Q: What does r2SCAN give for FeGeMn (space group P63/mmc) (9 GPa)?
A: The density of states within about 0.2 eV of the Fermi level is 1.066 states/eV per atom, the spin polarisation near the Fermi level is -68.92 % and the largest spin moment on one atom is 3.370 μB.

Q: What does EAM (force field) give for Co4FePt (space group Pmm2)?
A: The volume is 11.7 Å³ per atom.

Task: estimate the r²SCAN+rVV10 result for GeMn2Rh3 (space group P-3m1) (6 GPa).
Answer: density of states within about 0.2 eV of the Fermi level 0.243 states/eV per atom, spin polarisation near the Fermi level 61.60 % and largest spin moment on one atom 3.847 μB

Q: What does PBEsol give for BaCa2InO4F (space group I4/mcm)?
A: The calculated band gap is 3.20 eV.